First-principles data

With DFT (PBEsol), we obtain for the band of the C-H stretch of CH3 bonded to Mo and Si (the 3rd highest in wavenumber of 3 such; one mode per cell) at the reacting site before the step F* + SiMe3* → SiMe3F (earlier: SiMe3F dissociates at its bond to F) on bare Mo(110) (1.1 nm² cell) a mean length of the stretching bonds of 1.150 Å.

With RPBE//r²SCAN+rVV10, we obtain for the etch step (*N)2Si(OH)2 + H2O(g) → (*N)Si(OH)3 + *NH (H2O breaking the Si-N back bond; once the site has reacted with 1 H2O) on amorphous Si3N4 with 4.3 NH2 and 4.3 NH per nm² (at the Si that starts bonded to O at 1.65, O at 1.66, N at 1.74 and N at 1.74 Å, whose 1.74 Å bond breaks, 1.16 nm² cell) (remark: not checked against measurements; one patch of a glass that a learned potential made; one site of one small amorphous model; the surface is metastable, as it has a lower form) an adsorption energy before reaction (negative if bound) of -0.19 eV and a reaction energy (from the separated reactants to the product, at the best site found) of -1.17 eV.

With HSE06 hybrid DFT, we obtain for the (C_Al–Mg_Al) defect complex in alpha-Al2O3 (charge +1, spin 1/2, about C1 symmetry, nucleus: O with 3 Al at 1.77 to 1.87 Å, 2.61 Å from the atom with the most spin) a principal ¹⁷O hyperfine value (smallest in size) of -2.17 MHz, a principal ¹⁷O hyperfine value (middle in size) of -2.22 MHz, a principal ¹⁷O hyperfine value (largest in size) of -19.6 MHz and a core-polarization part of the isotropic ¹⁷O hyperfine coupling of 4.44 MHz.

With r²SCAN+rVV10 + harmonic transition-state theory on rescaled rev-vdW-DF2 geometries and vibrations, we obtain for Si diffusion into the Al-terminated θ-CuAl2(001) surface (1.4 Si atoms/nm², from the most stable surface site to the most stable site 2.15–5 Å below the surface) (remark: not checked against measurements; rough, as the saddle is mainly a motion of other atoms; the saddle leads to a state with a displaced host atom) a log10 of the rate constant in s⁻¹ (200 °C) of -11.1, a log10 of the rate constant in s⁻¹ (300 °C) of -7.0 and a log10 of the rate constant in s⁻¹ (400 °C) of -4.1.

With r²SCAN ΔSCF on r²SCAN+rVV10 geometries, we obtain for a C atom (bonded to O and 2 C, and to As of the surface) of intact adsorbed hexafluoroacetylacetone (enol) on clean (110) surface of GaAs (adsorbate coverage of 0.74 per nm²) (remark: its lab check passed, but had no case like this) a core-level C 1s binding energy (from the vacuum level of the adsorbate-free surface, calibrated to one measured line) of 291.56 eV.

With rev-vdW-DF2, we obtain for Ru(cyclo[CH2CHCHCHCHCH])(C6H6) adsorbed on Al/Ru-terminated RuAl(110) (remark: this method missed its lab check; an adsorbate's ring lies on the surface, and has nearly left its metal) a formation energy (against Ru(s), CH4(g) and H2(g)) of 11.32 eV.

Calculations on a Si monovacancy near the interface between Si3N4 and Si(001) (at a depth of 9.3 Å in the Si from interface 1, site bound to 4 Si, Fermi energy at the Si valence band edge, Si as reference state) with HISS (remark: one site in one model; a nearby site is lower; a lower state of another sort isn't counted; not checked against measurements) yield a formation energy (charge 0) of 4.74 eV.

With PBEsol + Landauer transport, we obtain for Si at the Σ13 (510)[001] symmetric tilt grain boundary in fcc Al (substituting for Al, 2.46 solute atoms per nm²) (remark: the same calculation in r2SCAN missed its lab check on pure metals' clean boundaries; may not be converged) a specific resistance added to the clean boundary's of -0.019 fΩ m², a specific resistance of 0.248 fΩ m², a mean electron reflection probability of 27.6 % and a Landauer conductance per area of 1.109 ×10¹⁵ S/m².

With HSE06 (partly with r²SCAN force constants) + T-matrix and Boltzmann transport, we obtain for Gd_Zn in rhombohedral ZnInGaO4 (zinc indium gallium oxide) in No. 160 (ordered structure, charge state +1, phonon-carrier scattering neglected, directionally averaged) (remark: the same calculation in r2SCAN missed its lab check on dopants that give free carriers; the defect's scattering is probably a little low; the real, disordered material conducts heat much less well) a lattice thermal conductivity at 300 K (1e17 defects/cm³) of 24.6 W/(m K), a lattice thermal conductivity at 300 K (1e18 defects/cm³) of 24.4 W/(m K), a lattice thermal conductivity at 300 K (1e19 defects/cm³) of 22.8 W/(m K), a lattice thermal conductivity at 300 K (1e20 defects/cm³) of 17.1 W/(m K) and a lattice thermal conductivity at 300 K (1e21 defects/cm³) of 8.87 W/(m K).

With LAK on r²SCAN geometries, we obtain for Se-site-doped ZnSe (F-43m) with 3.4×10²⁰ I atoms per cm³ (1.56% of that sublattice) (periodic charge-neutral doping, pristine r2SCAN lattice constants, SOC not included) (remark: the same calculation in HSE06 missed its lab check) a computed change in the band gap (undoped host with as many electrons in jellium) of -0.003 eV, a rise of the absorption edge (undoped host with as many electrons in jellium) of 0.874 eV, an optical effective mass (undoped host with as many electrons in jellium) of 0.312 m_e and a unscreened plasma energy (undoped host with as many electrons in jellium) of 1.23 eV.

Calculations on Nb_2 cluster supported on a WS2 monolayer (lowest-energy 3D or upright configuration) with r²SCAN+rVV10 yield a shortest Nb-Nb distance within the cluster of 2.04 Å, a shortest distance to a surface S atom of 2.55 Å, a net Bader charge on the cluster of 0.61 e, a net Hirshfeld spin moment on the cluster of 2.1 μB and an adhesion energy against the free cluster frozen in this shape (positive if bound) of 1.51 eV.

With rev-vdW-DF2 on r²SCAN+rVV10 geometries, we obtain for one Ne atom on free-standing monolayer 1H-WSe2 with one Se vacancy in the upper face (remark: r2SCAN+rVV10 missed its lab check on the few such cases measured; new bonds form within the sheet) an energy relative to the free gas (in its well within the opening) of 2.85 eV.